{"compound": "lithiated spinel LiTiO₂", "system": "u: 5.5, j: 0.1, bands: r2scan, kelvin: 600", "method": "r2SCAN+DMFT on the frontier bands at 600 K with U = 5.5 eV and J = 0.1 eV", "instantaneous local moment √⟨m_z²⟩ from DMFT for the frontier bands [μ_B]": 1}
{"compound": "perovskite GdTiO₃", "system": "bands: r2scan, kelvin: 600", "method": "r2SCAN+DMFT on the frontier bands at 600 K", "instantaneous local moment √⟨m_z²⟩ from DMFT for the frontier bands [μ_B]": 1}